Q: What does LAK on r²SCAN geometries give for an In atom (with a share of the trapped electrons; neighbours O at 2.12, 2.15 and 2.23 Å; nearest metal Ga at 2.72 Å; 3.9 Å from the defect) at an O vacancy holding one H (charge -1; as H on metal; the missing O was bonded to 2 In and 1 Ga; nearest metals Ga at 1.8 Å, In at 2.2 Å, In at 2.5 Å, Ga at 3.2 Å and In at 3.5 Å) in underdense amorphous InGaZnO₄ of density 5.24 g/cm³ (remark: such values missed their lab check, which had only other elements; a learned potential made the glass; metals trap two of the electrons, and in HSE06 such forms are almost never as stable as charge +1; includes a lasting rearrangement of the glass)?
A: The C_Q(¹¹⁵In) is -319 MHz and the asymmetry parameter of the nuclear quadrupole interaction is 0.68.